Computed values

cubic cesium perchlorate (space group F-43m)
functional: an optimally tuned hybrid (PBE-based)
optimally tuned αSR: 45.5 %
Wannier spread Ω of the orbital used for tuning: 2.59 Å²

Cs2Hg3Te4 (space group Ibam)
functional: an optimally tuned hybrid (PBE-based)
optimally tuned αSR: 28.3 %
Wannier spread Ω of the orbital used for tuning: 5.60 Å²